Ge(111), with one H on each top Ge atom, etch step (*Ge)GeH2Cl + H2O(g) → *GeH + GeH2Cl(OH)(g) (H2O breaking the last Ge-Ge back bond), 1.25 nm² cell
functional: HSE06-D3(BJ)//r2SCAN+rVV10 with a ωB97M-V cluster correction
remark: not checked against measurements
E_ads of the reactant (negative if bound): -0.21 eV
ΔE (separated reactants → separated products): 0.48 eV
energy change on forming the adsorbed products from the separated reactants: 0.22 eV
E_des of the gaseous product: 0.26 eV

V_O with NH added near the interface between amorphous HfO2 and monolayer WSe2, at a depth of 2.0 Å in amorphous HfO2 from interface 1
functional: TASK
remark: one site in one model; one charge is only metastable; the passivant doesn't stay bonded at the defect; the same calculation in HSE06 missed its lab check
thermodynamic charge transition level ε(0/-1) relative to the valence band maximum of monolayer WSe2: 4.17 eV
thermodynamic charge transition level ε(0/-2) relative to the valence band maximum of monolayer WSe2: 1.98 eV
thermodynamic charge transition level ε(-1/-2) relative to the valence band maximum of monolayer WSe2: -0.21 eV

reconstructed amorphous Al2O3 with OH, plus 3.6 HCl per nm², recoil ejection of AlCl(OH2) from the surface, single trajectory, recoil energy 10.38 eV, whole AlCl(OH2) group kicked along the outward surface normal, 3 Al–O bonds to the surface, group's Al atom 1.47 Å below the topmost atom, 1.11 nm² cell, 0 K
functional: r2SCAN molecular dynamics
remark: may be off, as the trajectory didn't conserve energy well; a learned potential made the glass
polar ejection angle θ of AlCl(OH)2 at the moment of escape: 54 deg
parallel kinetic energy E_∥ of AlCl(OH)2 on clearing the surface: 0.85 eV
kinetic energy of the AlCl(OH)2 group about its centre of mass as it comes free: 1.50 eV
total kinetic energy of the slab atoms at the moment the AlCl(OH)2 comes clear: 2.40 eV
maximum substrate atom displacement at the moment of AlCl(OH)2 escape: 3.07 Å

AlIr [Pm-3m], O at a vacancy of Ir near Ir on Al's site
functional: LAK + defect scattering theory
remark: not checked against measurements; spin-orbit coupling would change it
residual resistivity per atomic percent in the dilute limit: 127 μΩ cm per at.%